DFT results

With DD-PBE0 on HSE06 geometries, we obtain for an aluminum–lithium defect pair (Al(Ga)–Li(Ga)) in alpha-GaN (charge 0, spin 1, about C1 symmetry, nucleus: Ga with 4 N at 1.92 to 1.96 Å, 1.96 Å from the atom with the most spin) an e²qQ/h for ⁶⁹Ga of 14.8 MHz and a Voronoi spin population of the atom of -0.004 electrons.